With HISS, we obtain for tetragonal IrTaGe (P4/nmm, #129) a near-Fermi-level density of states (DOS, window half-width ≈ 0.4 eV) of 0.194 states/eV per atom.
With r2SCAN, we obtain for BeAg2SnTe4 (P1) a near-Fermi-level density of states (DOS, window half-width ≈ 0.4 eV) of 0.184 states/eV per atom and a total-energy difference E − E(ordered I-42m) of 9.541 meV per atom.